Calculated properties

1. AuCu3-type Bi₃La: DFT (PBE) formation energy from the elements -0.56 eV atom⁻¹
2. bixbyite In2O3 [Ia-3], neutral In vacancy (site 1 of 2), 40-atom cell, In-rich: DFT (PBE) ΔEf 8.55 eV
3. MgPbTi2O6 [I4mm]: hybrid DFT (HSE06) calculated energy band gap 3.40 eV
4. As₂SnZn [R3m], neutral missing Zn atom (v_Zn), pure-element reservoirs, 28-atom supercell: DFT (PBEsol) ΔEf 2.01 eV